{"compound": "hexagonal Ga2S3 (11-20)", "system": "Ga5S9-terminated, with Ga beneath, from the bulk band edges", "method": "r2SCAN", "ionization energy [eV]": 6.56}
{"compound": "K2AuBi (110)", "space_group": "Cmcm", "system": "K-terminated, with Bi beneath", "method": "r²SCAN+rVV10", "calculated surface band gap [eV]": 1.21}
{"compound": "SrZr4(AsO4)6 (01-12)", "space_group": "R-3", "system": "As-terminated, with O beneath", "method": "r2SCAN", "surface LUMO depth below the bulk conduction band minimum [eV]": 1.20, "mean in-plane tensile surface stress [N/m]": 0.7}
{"compound": "dolomite CaMg(CO3)2", "space_group": "R-3", "system": "(0001) surface, ending in half a plane of Ca over CO3", "method": "r2SCAN", "outward shift δz of outer Ca atoms with respect to mid-slab [Å]": -0.34}
{"compound": "Zr5Al3 (0001)", "space_group": "P63/mcm", "system": "terminated by a half layer of Zr, with Zr3Al3 beneath", "method": "r2SCAN", "outward shift δz of outer Zr atoms with respect to mid-slab [Å]": -0.01}
{"compound": "fcc Cu", "system": "Cu-vacancy-assisted migration of Cu-site Pd", "method": "r2SCAN", "migration barrier in all three dimensions [eV]": 0.96, "energy of the highest-lying transition state in which the impurity atom moves [eV]": 0.96, "E_a for diffusion [eV]": 2.10, "energy of vacancy formation [eV]": 1.18, "vacancy–solute binding energy (positive values indicate attraction) [eV]": 0.04, "measured": "Cu (Fm-3m): activation energy of diffusion 2.36 eV (for Pd, at 0.79-0.98 of melting point)"}
{"compound": "Mn2CoIn", "space_group": "Imm2", "system": "(010) surface, ending in Mn2CoIn over Mn2CoIn", "method": "r2SCAN", "outward shift δz of outer In atoms with respect to mid-slab [Å]": 0.30, "outward shift δz of outer Co atoms with respect to mid-slab [Å]": -0.39}
{"compound": "2H-AlN", "system": "substitutional Na on the Al site", "method": "r²SCAN with HSE06 band edges", "remark": "further charges may be stable", "ε(-1/-2) − E_v [eV]": 2.27, "E_c − ε(-1/-2) [eV]": 3.33}
{"compound": "BaMnSbF (102)", "space_group": "P4/nmm", "system": "MnF-terminated, with Sb beneath", "method": "r²SCAN+rVV10", "calculated surface band gap [eV]": 0.91}
{"compound": "Sc2MgGa2 (201)", "space_group": "P4/mbm", "system": "Ga-terminated, with Sc beneath", "method": "r2SCAN", "surface energy γ [J m-2]": 1.24}
{"compound": "Na3BS3 (10-1)", "space_group": "C2/c", "system": "Na-terminated, with S beneath, from the bulk band edges", "method": "r2SCAN", "ionization energy [eV]": 4.92}
{"compound": "NbRhGe (001)", "space_group": "Pnma", "system": "Rh-terminated, with Ge beneath", "method": "r2SCAN", "surface energy γ [J m-2]": 2.37}
{"compound": "CsPrS2", "space_group": "R-3m", "system": "substitutional Ho on the Pr site", "method": "r²SCAN+rVV10 with HSE06 band edges", "ZPL (e⁻ capture at q = +1) [eV]": 2.78, "Franck–Condon relaxation energy on electron trapping by the +1 charge state [eV]": 0.62, "average phonon energy ⟨ħω⟩ for electron trapping at a defect of charge +1 [meV]": 23, "lower bound to the Huang-Rhys S factor for electron capture at a centre in charge state +1": 26.9, "classical nonradiative multiphonon (NMP) barrier for electron capture in charge state +1 [eV]": 1.88, "emission maximum assuming radiative electron capture by a center of charge +1 [eV]": 2.16}
{"compound": "Y5PdAl4", "space_group": "P4/mmm", "system": "(105) surface, ending in Y5PdAl4 over Y5PdAl4", "method": "r2SCAN", "outward shift δz of outer Al atoms with respect to mid-slab [Å]": -0.06, "outward shift δz of outer Pd atoms with respect to mid-slab [Å]": -0.34}
{"compound": "InGaAs2", "space_group": "P-4m2", "system": "N migration by the vacancy mechanism, ordered zinc-blende, on As's site, paired with a vacancy of As, charge +1", "method": "HSE06", "migration barrier along [1 0 0] [eV]": 2.64, "energy of the highest-lying transition state in which the impurity atom moves [eV]": 2.64}
{"compound": "monoclinic SiAs", "space_group": "C2/m", "system": "Sn on As's site, site 4i at 0.04 0 0.32", "method": "r²SCAN+rVV10 with HSE06 band edges", "acceptor ionization energy (0/-1) [eV]": 0.08, "E_c − ε(0/-1) [eV]": 1.44}